Calculated properties

According to r2SCAN+rVV10//rev-vdW-DF2, the reaction H2* → 2 H* on Si-terminated C54-TiSi2(111) precovered with 17.6 H per nm² (surface cell area 1.36 nm²) (remark: not checked against measurements; the surface itself rearranges; the layer has a lower arrangement that the search missed; the search may have missed a lower arrangement of the layer; may include a further rebuilding of the surface) has a reaction energy E_rxn, non-interacting separate adsorbates of -0.53 eV.

According to optB88-vdW//rev-vdW-DF2, the reaction Hf(CH3)(NH3)Cp2* → Hf(CH3)Cp2* + NH3* on Hf/N-terminated HfN(100) (remark: this method puts whole depositions too far uphill) has a reaction energy E_rxn, non-interacting separate adsorbates of -1.28 eV.

At the rev-vdW-DF2 on r2SCAN+rVV10 geometries level, the reaction Si-O + H2 → Si-H + H-O of one molecule with one Si-O bond in amorphous Si4O5N2 (at one 1.63 Å bond picked as typical, with the attacked Si bonded to 2 O and 2 N, and the leaving O to 2 Si at an angle of 152° to the bond) (remark: the same calculation in r2SCAN+rVV10 missed its lab check on reaction energies; a learned potential made the glass) shows a reaction energy relative to the gas-phase molecule and the pristine glass (negative = exothermic) of 1.99 eV.

At the HSE06-D3(BJ)//r2SCAN+rVV10 level, the etch step (*N)2SiCl2 + HCl(g) → (*N)SiCl3 + *NH (HCl breaking the Si-N back bond; once the site has reacted with 1 HCl; the site also has a dative bond to *NH2) on β-Si3N4(0001) with 6.0 Cl and 6.0 NH per nm² (1.50 nm² cell) (remark: not checked against measurements; includes the relief of any strain from the step before; other bonds change too) shows a ΔE (separated reactants → product) of -1.21 eV.

According to RPBE//r2SCAN+rVV10, the etch step (*Ge)2GeF2 + Br(g) → (*Ge)GeBrF2 + *Ge• (Br• breaking the Ge-Ge back bond; once the site has reacted with 1 F2) on Ge(100)(2×1)-F, one F atop each dimer atom (1.28 nm² surface cell) (remark: not checked against measurements; without the halogen atom's spin-orbit coupling) has a reaction energy relative to the separated reactants, at the most favorable site found of -1.15 eV.

At the ωB97M-V//r2SCAN+rVV10 level, the etch step (*Br)(*P)GaBr2 → the surface without it + GaBr3(g) (GaBr3 leaving; once the site has reacted with 3 Br2) on bare GaP(110) (1.25 nm² cell) (remark: not checked against measurements) shows a reaction energy to the separated products of 1.16 eV.

According to RPBE//r2SCAN+rVV10, the etch step *RuF3 + *F → RuF4(g) (the Ru is an adatom, and takes F from the terrace) on RuAl(110) with a terrace F coverage of 1.0 nm⁻² (1.00 nm² surface cell) (remark: not checked against measurements; its electronic state is in doubt; r2SCAN+rVV10's magnetism here may be an artefact; the open-shell product is less sure) has a reaction energy to the separated products of 4.12 eV, a product desorption energy of 3.20 eV and a desorption energy of the gaseous product from its lowest adsorbed form found of 3.49 eV.

According to rev-vdW-DF2, the reaction Ni(Me-amd)2* → Ni(Me-amd)* + Me-amd* on Al-terminated NiAl(100) (Me-amd: N,N'-dimethylacetamidinate) (remark: this method puts whole depositions too far uphill) has a reaction energy E_rxn, non-interacting separate adsorbates of -0.94 eV.

According to RPBE//r2SCAN+rVV10, the etch step *IrF5 + *F → IrF6(g) (the Ir is an adatom, and takes F from the terrace) on F-covered Ir(111) (8.8 F atoms per nm² on the terrace) (1.02 nm² surface cell) (remark: not checked against measurements; the path was followed in a higher electronic state) has an energy of reaction to the adsorbed products, desorption energy not included of -0.16 eV.

At the rev-vdW-DF2 level, the surface reaction Mo(CO)4* → Mo(CO)3* + CO* on tetragonal MoSi2(110) (Mo/Si termination) (remark: this method puts whole depositions too far uphill; a ligand is bound by another atom than usual) shows a reaction energy E_rxn, non-interacting separate adsorbates of -0.03 eV.

According to rev-vdW-DF2, the splitting of adsorbed SiI3N(C(CH3)(NCH3))(CH3) into surface-bound SiI3 and N,N'-dimethylacetamidinate fragments on the CoSi2(110) face terminated by both cobalt and silicon (Me-amd: N,N'-dimethylacetamidinate) (remark: not checked against measurements; a lower, chelated state may have been missed) has a reaction energy E_rxn, non-interacting separate adsorbates of -2.09 eV.

According to r2SCAN+rVV10//rev-vdW-DF2, CH3CH2I(ads) → CH3CHI(ads) + H(ads) on Ru(0001) with 1.3 nm⁻² of preadsorbed 2,4-dimethylpentadienyl (1.59 nm² cell, dmpd: 2,4-dimethylpentadienyl) (remark: not checked against measurements) has a reaction energy E_rxn, non-interacting separate adsorbates of -0.05 eV.